Hf3Ru2Pd, (101) surface slab, about 12 Å thick ({310} on the underlying cubic axes), with Fe for the outermost Ru by HSE12s (remark: doubtful) => work function φ 3.84 eV
Pt4Au, (101) surface slab, about 10 Å thick ({531} on the underlying cubic axes), with Pd for the outermost Pt by HSE06 => work function φ 4.92 eV
(110)-oriented IrRhZnAl surface in F-43m, 4.2 Å film by r²SCAN+SOC => work function φ 4.86 eV
Fe2Co4CGe2, (101) surface slab, about 12 Å thick ({111} on the underlying cubic axes), with Pt for the outermost Co by HSE06 (remark: doubtful) => work function φ 5.32 eV
Nb6Mo5Ru in Immm, (001) surface, 20.3 Å film by HISS => work function φ 4.66 eV
(010)-oriented CoNiGe2 surface in Pmn21, 10.6 Å film by AM05 => work function φ 4.44 eV
(110)-oriented Ta2WMn surface in P4/mmm, 8.8 Å film by PBEsol => work function φ 4.77 eV
(100)-oriented SrRuZnP surface in P4/nmm, 11.8 Å film by r²SCAN => work function φ 3.51 eV